With hybrid DFT (HSE06), we obtain for Ag4 S1 Se3 Sn2 Te2 (space group P1, triclinic) an atomic volume of 29 A^3/atom. With AM05, we obtain for Be2 Li1 Na1 Sb2 (space group P-3m1, trigonal) an atomic volume of 20 A^3/atom. With DFT (r2SCAN), we obtain for Cs1 Se1 Te1 Y1 (space group R3m, rhombohedral) an atomic volume of 36 A^3/atom. With optPBE-vdW, we obtain for Li1 P1 Sn1 (space group P63mc, hexagonal) an atomic volume of 22 A^3/atom. With HSE06+D3(BJ), we obtain for Ga7 In1 S2 Se6 (space group P3m1, trigonal) (under uniaxial strain of -1% in the [11-20] direction) an atomic volume of 23 A^3/atom. With DFT-PBEsol, we obtain for Lu1 N2 O1 Ta1 (space group Ima2, orthorhombic) an atomic volume of 12 A^3/atom. With DFT (r2SCAN), we obtain for Pd2 Pt1 Ti1 (space group P4/mmm, tetragonal) an atomic volume of 15 A^3/atom. Calculations on Al3 As2 Sb1 (space group P3m1, trigonal) (+2% isotropic strain within the (0001) plane) with DFT (r2SCAN) yield an atomic volume of 26 A^3/atom.